Calculated properties

Crystal, Space group, Case, Theory, Remark, Result
the reaction Ir(C2H4)2(acac)* → Ir(C2H4)(acac)* + C2H4* on Ir(211) precovered with 7.7 NH per nm², -, "1.82 nm² cell, acac: acetylacetonate", optB88-vdW//rev-vdW-DF2, "the same calculation in rev-vdW-DF2 missed its lab check on clean surfaces' barriers; the barrier may be far too high, as the path may not begin at the reactant's lowest pose; it binds differently on the clean surface; the clean surface's value is doubtful", "energy of the transition state less that on the clean surface, both relative to the gas 1.93 eV"
"HfO₂:(Ca,W) in the polar Pca2₁ phase, on 3.12% and 3.12% of cation sites respectively", -, "stress-free, one quasi-random Hf30CaWO64 cell, uniform polarization reversal with the polar and spacer layers swapping roles", r2SCAN meta-GGA, not checked against measurements, "energy of the reversed state relative to the start, with the dopants left in place 0.5 meV per formula unit; spontaneous polarization (half the charge switched along c) 51.1 μC/cm²"
O vacancy in the interfacial region between Al₂O₃ and the Ga-terminated GaSb(001) substrate, -, "0.2 Å into the amorphous Al2O3 from interface 1, the upper cation-terminated (001) face of GaSb against Al2O3, total charge +1, reaction: H in the O vacancy → the vacancy + H on a nearby anion", r²SCAN + transition-state theory with a kT/h prefactor, one path at one site in one model; the products have a lower arrangement; not checked against measurements, log10 of the zero-point-corrected reverse rate per second (at 125 °C) 7.5; log10 of the zero-point-corrected reverse rate per second (at 400 °C) 9.9
"a 5-atom Ag cluster on W(110), with half a layer of O in threefold hollows (2×1)", -, "lowest form found, unreacted with the surface", RPBE, "the same calculation in r2SCAN+rVV10 missed its lab check; a larger cell may hold a lower, longer shape; a cluster fell apart in this method; the flat form isn't level", binding energy per atom against isolated adatoms (positive if bound) 0.04 eV; energy to detach one atom as an isolated adatom 0.06 eV; energy per atom relative to the bulk metal 0.36 eV; binding energy per atom against free atoms (positive if bound) 1.66 eV; energy to split into adsorbed clusters of 3 and 2 atoms -0.19 eV
rhombohedral indium gallium zinc oxide, #160, "zinc-site manganese (MnZn), ordered model, charge +3, 2 unpaired electrons, no free-carrier scattering, 1e20 defects/cm³, averaged over directions", PBEsol (partly with r²SCAN force constants) + T-matrix and Boltzmann transport, "the same calculation in r2SCAN missed its lab check on dopants that give free carriers; the defect's scattering is probably a little low; leaves out scattering by the defect's spin or reorientation; the real, disordered material conducts heat much less well; probably a little high, from the phonon mesh", reduction of the lattice thermal conductivity at 300 K 30 %; added thermal resistivity at 300 K 19 m K/kW
4H-silicon carbide, #186, "defect pair of carbon-site sulfur and silicon-site titanium (SC–TiSi), 4H polytype, charge 0, spin 1, on the quasi-cubic site of C and the quasi-cubic site of Si, about C3v symmetry, nucleus: Si with 3 C at 1.84 to 1.86 Å and 1 S at 2.16 Å, 3.73 Å from the atom with the most spin, mean of 3 alike", DD-PBE0 on HSE06 geometries, -, net spin on the atom (in its Voronoi cell) 0.036 electrons
N vacancy with added H and F near the interface of Al2O3 on GaN(0001), -, "1.5 Å into the GaN from interface 1, the Ga face, (0001), of GaN against Al2O3", HSE06 hybrid DFT, one site in one model, net spin moment (charge state -1) 0.00 μB
initially bare SrO-terminated tetragonal SrTiO₃(001) surface with 2 Cl in place of each of 7.4 O per nm², -, "removal of one surface atom as SrCl2(g), 1.21 nm² cell", rev-vdW-DF2//r²SCAN+rVV10, "not checked against measurements; a rebuilt layer, which a real surface needn't reach; an upper bound", "removal energy (at the easiest site found, with any ligands taken from the surface) 3.83 eV"
In2O3 (Ia-3) with Se on 6.25% of the In sites (1.9×10²¹ cm⁻³), -, "periodic array of neutral dopants, site beside 6 O, at the undoped r2SCAN lattice, site symmetry 1, no spin-orbit coupling", HSE06 on r²SCAN geometries, "not checked against measurements; another form is close in energy, and other methods may prefer it", shift on doping of the lowest level into which the conduction band edge splits -2.246 eV; spectral weight of the lowest level into which the conduction band edge splits 16 %; shift on doping of the second-lowest level into which the conduction band edge splits 0.141 eV; spectral weight of the second-lowest level into which the conduction band edge splits 74 %
tetragonal rutile tin dioxide, -, "oxygen-site arsenic (AsO), charge +3, As relaxed off the site, like an interstitial beside a vacancy, no free-carrier scattering, 1e20 defects/cm³, averaged over directions", PBEsol (partly with r²SCAN force constants) + T-matrix and Boltzmann transport, the same calculation in r2SCAN missed its lab check on dopants that give free carriers; the defect's scattering is probably a little low, lattice thermal conductivity at 300 K (free paths limited by boundaries to 20 nm) 7.00 W/(m K); lattice thermal conductivity at 300 K (free paths limited by boundaries to 100 nm) 10.0 W/(m K); lattice thermal conductivity at 300 K (free paths limited by boundaries to 1000 nm) 13.3 W/(m K)
monoclinic hafnium oxide, #14, "defect pair of hafnium-site magnesium and the copper interstitial (Mg_Hf–Cuᵢ), charge 0, spin 1/2, about C1 symmetry, nucleus: Cu with 4 O at 1.90 to 1.95 Å, 1 Mg at 2.46 Å and 1 Hf at 2.65 Å, part of the defect and with the most spin", r²SCAN on HSE06 geometries, not checked against measurements, quadrupole coupling eQVzz/h of ⁶³Cu 23.8 MHz
amorphous indium gallium oxide with an atomic In:Ga ratio of 1:1, -, "Ga atom (bonded to 5 O at 1.84 to 2.01 Å), defect-free, quenched sample 6", r²SCAN with semicore states, "such values missed their lab check; a learned potential made the glass; the sign means little, as η is near 1", quadrupole coupling C_Q of ⁷¹Ga -14.9 MHz
a-In–Ga–Zn–O with cation ratio In:Ga:Zn = 4:1:1, -, "O atom (bonded to 3 In and 1 Ga; 3.29 Å from the defect) at an O vacancy holding one H (charge +1; as H on metal; the missing O was bonded to 3 In and 1 Zn; nearest metals In at 2.2 Å, In at 2.3 Å, Zn at 2.5 Å, In at 2.6 Å and Ga at 3.3 Å)", LAK on r²SCAN geometries, "such values missed their lab check; a learned potential made the glass; the sign means little, as η is near 1", quadrupole coupling C_Q of ¹⁷O -1.95 MHz
"a single In adatom on bare TiN(111), ending in Ti", -, -, transition-state theory on rev-vdW-DF2, the same calculation in r2SCAN+rVV10 missed its lab check on barriers; the search for paths was incomplete; the program warned about an electronic state, rate per path of hopping in the easiest direction (25 °C) 4.2e+10 s⁻¹
MoSi2, I4/mmm, "Ga migration by the vacancy mechanism, on Si's site, paired with a vacancy of Si, rich limits set by the pure elements or spontaneous vacancies, ignoring other compounds", PBEsol on r²SCAN geometries, the same calculation in r2SCAN missed its lab check; may not be converged with the cell's size; diffusion in real samples may be far faster, activation energy of diffusion with equilibrium vacancies (Mo-rich) 2.44 eV; activation energy of diffusion with equilibrium vacancies (Si-rich) 3.34 eV
(10-10) surface of AlN with one OH group bonded to each outermost aluminum and one hydrogen atom to each outermost nitrogen, -, "band of the C-H stretch of CH3 bonded to N (mixed with the antisymmetric C-H stretch of CH3 bonded to N; the 2nd highest in wavenumber of 3 such; one mode per cell) at the reacting site after the step O-H* + Hf(NMe2)4 → O-Hf(NMe2)3* + HNMe2, 0.9 nm² cell", r²SCAN+rVV10, noisy force constants; the product may have lower forms, Cartesian force constant between the bond's two atoms (along the bond) 27.1 eV/Å²; share of the named motion in the band 73 %
"Al(N(CH₃)₂)F₂* -> AlF₂* + N(CH₃)₂* on D023-ZrAl₃(110), Al terminated", -, -, RPBE//rev-vdW-DF2, -, activation barrier from the adsorbed reactant 0.73 eV; energy of the transition state relative to the gas-phase reactant -0.94 eV
cubic copper, #225, "isolated 3.1 nm thick (111) slab, 15 atomic layers, with 9 O atoms/nm² adsorbed in an ordered layer on the top face, 300 K, current along [10-1], by projection on atomic spheres", r2SCAN meta-GGA, "magnetic here, unlike the bulk, perhaps spuriously; functionals differ widely on its moments", share of the ballistic conductance carried by surface states (over 75% of their weight within 5 Å of the surface) 1 %
surface-bound AlCl₂F on aluminum-terminated Ni₂Al₃(10-11), -, -, r²SCAN+rVV10//rev-vdW-DF2, the same calculation in rev-vdW-DF2 missed its lab check, "adsorption energy (negative if bound) -2.75 eV; formation energy (against Al(s), HCl(g), HF(g) and H2(g)) -6.10 eV"
(110) surface of GaAs with one OH group bonded to each outermost gallium and one hydrogen atom to each outermost arsenic, -, "band of the bend of OH bonded to Ga (mixed with the rock of CH3 bonded to Si; the lower in wavenumber of 2 such; 2 modes per cell) at the reacting site after the step O-H* + SiMe3(NMe2) → O-SiMe3* + HNMe2, 1.4 nm² cell", rev-vdW-DF2, the product may have lower forms, harmonic wavenumber (intensity-weighted mean) 822 cm-1
bixbyite indium oxide, -, "indium-site molybdenum (MoIn), charge +1, spin 1, on the In site with 6 O at a mean 2.19 Å, about C2 symmetry, nucleus: In with 6 O at 2.17 to 2.27 Å, 3.38 Å from the atom with the most spin, mean of 2 alike", r²SCAN on HSE06 geometries, -, quadrupole coupling eQVzz/h of ¹¹⁵In 166 MHz; net spin on the atom (in its Voronoi cell) 0.012 electrons
"Si(100)-(2×1), with one Br on each dimer atom", -, "etch step (*Si)2(*SiBr)SiBr + NH3(g) → (*Si)2(*SiBr)Si(NH2) + HBr(g) (NH3 replacing Br), 1.18 nm² cell", r²SCAN+rVV10, -, zero-point correction to the activation barrier (from the adsorbed state) -0.09 eV; zero-point correction to the transition-state energy (relative to the separated reactants) -0.06 eV; zero-point correction to the adsorption energy before reaction 0.03 eV; zero-point correction to the reaction energy (from the separated reactants to the separated products) -0.10 eV
extra magnesium atom in amorphous SiOₓ where x = 1.75, -, Fermi level at mid-gap, r²SCAN+rVV10 on r²SCAN geometries, not checked against measurements; the glass is a bond-switching model; no lower charge was tried, most stable charge state 0.00 e
reaction in which H₂O₂ oxidizes the Si-Si bond of the silicon model cluster SiH(SiH₃)₂-SiH₃ in water, -, "6 further explicit waters, etchant at 1 mol/L, multistep oxidation", ωB97M-V/SMD//B3LYP-D4, this method missed its lab check; the change with temperature is unreliable, "Gibbs energy barrier at 80 °C (largest rise from the reactants or any minimum reached first) 133.1 kJ/mol; log10 of the Eyring rate per bond in s⁻¹ (80 °C, 1 mol/L of etchant) -6.8"